Q: What does r2SCAN+rVV10 give for the (130) surface of tetragonal ordered ZnSe$_{0.8}$S$_{0.2}$ (I-4)?
A: The surface energy per unit area is 0.74 J/m^2.

Q: What does DFT (r2SCAN) give for the (0001) surface of rhombohedral Li$_3$Ga$_2$ (R-3m)?
A: The E$_{vac}$ − E$_F$ is 2.85 eV.

Task: estimate the r2SCANh result for monoclinic ZnMnSi$_2$O$_6$ (C2/c).
Answer: computed smallest direct gap 3.46 eV, density ρ 3.95 g/cm^3 and energy relative to competing phases 12 meV atom⁻¹

Q: What does HSE06 with spin-orbit coupling where it matters, over all directions give for PrInO3 (Pnma) (remark: without spin-orbit coupling)?
A: The average electron effective mass is 0.40 m0.

Q: What does DFT (r2SCAN) give for orthorhombic Ti$_2$TaSn (Cmcm)?
A: The total magnetic moment per atom is 0.00 μ_B/atom.

Q: What does DFT (r2SCAN) give for the (210) surface of cubic KBaBiWO$_6$ (F-43m)?
A: The E$_{vac}$ − E$_{VBM}$ is 4.53 eV.

Task: estimate the RPA, on RPBE's structures result for the (010) surface of orthorhombic Hf$_3$Zn$_{11}$ (Cmmm) (sites: 1).
Answer: adsorption energy ΔE$_{ads}$ of N at the random-phase approximation (RPA) level -0.74 eV

Q: What does hybrid DFT (HSE06) give for stannite Cu2ZnSiTe4 (I-42m)?
A: The computed bandgap is 1.12 eV.
In experiments on it, the band gap is 1.47 eV (stannite, 300 K, direct).

Q: What does r2SCAN+rVV10 give for a neutral Cu vacancy in LuCuTe2 (P3m1) (Cu-rich)?
A: The energy of formation is -0.34 eV.

Task: estimate the r2SCAN+rVV10 result for orthorhombic Ir$_2$VTe$_2$ (Pbam).
Answer: largest site-resolved magnetic moment 1.32 μ_B, net magnetization 0.00 T, Fermi-level spin polarization magnitude 0.00 % and lowest energy among non-FM spin configurations, referenced to FM -20 meV per magnetic atom

Q: What does DFT (r2SCAN) give for monoclinic SrNi$_3$Sb$_2$ (C2/m)?
A: The V/N is 18.6 A^3/atom.

Q: What does DFT (r2SCAN) give for monoclinic Bi$_5$S$_7$ (C2/m)?
A: The density ρ is 6.65 g/cm^3, the energy relative to competing phases is 68 meV atom⁻¹, the cohesion energy is 3.02 eV/atom and the total DOS at the Fermi energy is 0.35 per eV per atom.

Q: What does DFT (r2SCAN) give for monoclinic Ta$_4$Nb$_4$Ru (C2/m)?
A: The density ρ is 12.70 g/cm^3, the energy relative to competing phases is 9 meV atom⁻¹, the cohesion energy is 7.25 eV/atom and the total DOS at the Fermi energy is 0.91 per eV per atom.

Q: What does DFT (r2SCAN) give for hexagonal Ca$_3$Au$_2$In$_3$ (P-62m)?
A: The V/N is 25.4 A^3/atom.

Task: estimate the DFT (r2SCAN) result for HfSn (P213).
Answer: heat of formation -0.29 eV/atom

Task: estimate the r2SCAN+rVV10 result for GeSb4Se7 (P-3m1).
Answer: V/N 26.3 A^3/atom